r2SCAN+rVV10 predicts that NaScO2 in R-3m (on the lattice of NaYbO2) has an electron effective mass of 1.38 electron masses.
DFT (LDA) gives Cr7Ge in Pm-3, no. 200 (-2% biaxial strain in the (111) plane) a density of states within about 0.2 eV of the Fermi level of 0.965 states/eV per atom.
PET-MAD-S 1.6 (machine-learned potential) gives Nb3Ru4Al in R-3m, no. 166 a volume of 15.4 Å³ per atom.
DFT-PBEsol predicts that SrInB2O6 in R-3, no. 148 has a formation energy of -2.28 eV per atom.
HSEsol+SOC predicts that Mg2ZrTaN4 in Cmmm, no. 65 has a density of states within about 0.4 eV of the Fermi level of 0.095 states/eV per atom.
DFT-r2SCAN predicts that Ca2Pt2Al in Immm (+0.75% uniaxial strain along [001]) has a calculated band gap of 0.00 eV.
DFT-PBEsol predicts that MgPbP2 in I-42d (+0.8% uniaxial strain along [001]) has a hole mass (harmonic mean over directions) of 0.142 m_e, a median energy of the optical transitions of 2.587 eV, an energy relative to the unstrained cell of 0.200 meV/atom and a uniaxial stress, positive in tension of 0.316 GPa.
DFT-r2SCAN predicts that BaLaZnNbO6 in P1, no. 1 has a calculated smallest direct gap of 3.673 eV.